Calculated properties

We ran r2SCAN on orthorhombic AlNSc3 (Cmmm) and found that its minimum Sc–N interatomic distance is 2.18 angstrom and its closest Al–Al contact distance is 3.02 angstrom.
We ran r2SCAN shifted to the HSE06 gap on rhombohedral Na4Pm3S8Tb (R-3m) and found that its RI (long-wavelength limit) is 2.24, its ε∞ is 5.01, its refractive index at 589 nm is 2.35, its optical anisotropy Δn in the long-wavelength limit is 0.123, its Δn at 589 nm is 0.153 and its Abbe no. is 14.
When tetragonal MgPdZr4 (P4/mmm) is calculated with r2SCAN, the occupation n_4d per Zr atom is 3.1, the occupied Zr 4d band center relative to the Fermi level is -1.61 eV, the occupation n_4d per Pd atom is 9.2 and the occupied Pd 4d band center relative to the Fermi level is -3.83 eV.
We ran r2SCAN on tetragonal CuPd2W (P4/mmm) (remark: metallic, and in good metals electrons carry most of the heat) and found that its K/G is 2.34, its speed of longitudinal sound waves is 4.99 km/s, its transverse sound velocity is 2.61 km/s, its average acoustic velocity is 2.92 km/s, its Debye temperature is 359 K and its minimum lattice thermal conductivity is 0.97 W/(m K).
We ran r2SCAN on tetragonal K2O6PaTa (P4mm) and found that its conduction-band density-of-states effective mass is 12 m₀, its Nc at room temperature is 1e+21 per cm³, its energy separation to the next conduction band is 0.09 eV, its mh* is 2.7 m₀, its density of states effective mass of holes is 5.5 m₀ and its Nv at room temperature is 3.2e+20 per cm³.
When rhombohedral N8Na4NpTa3 (R-3m) is calculated with r2SCAN, the average Bader volume per Na atom is 8.2 Å3, the average Bader volume per Np atom is 15.0 Å3, the average Bader volume per Ta atom is 10.2 Å3 and the average Bader volume per N atom is 15.2 Å3.
We ran r2SCAN+U on MnTi2GeO6 (R3) and found that its compression modulus is 111 GPa.
We ran r2SCAN on tetragonal GeNiRhTi (I-4m2) and found that its average Bader volume per Ti atom is 9.2 Å3, its average Bader volume per Ni atom is 12.3 Å3, its average Bader volume per Rh atom is 17.2 Å3 and its average Bader volume per Ge atom is 14.8 Å3.
We ran HSE06 on triclinic Cu10MgO26P6 (P-1) and found that its theoretical energy gap is 3.68 eV.
When tetragonal CoSi3Y (I4mm) is calculated with r2SCAN, the average Bader volume per Y atom is 14.3 Å3, the average Bader volume per Co atom is 15.3 Å3 and the average Bader volume per Si atom is 15.9 Å3.
When monoclinic Ag5F6 (C2/m) is calculated with r2SCAN, the PDOS(EF) of silver 4d orbitals per eV per atom of Ag is 0.44 and the PDOS(EF) of fluorine 2p orbitals per eV per atom of F is 0.19.
We ran r2SCAN on orthorhombic AcO2PPu (Cmcm) and found that its me* is 0.54 m₀.